Al2BiO6Y in I-42m was studied in MACE-MPA-0+D3(BJ) (machine-learned potential), where its mean atomic volume equals 10.6 Å3/atom.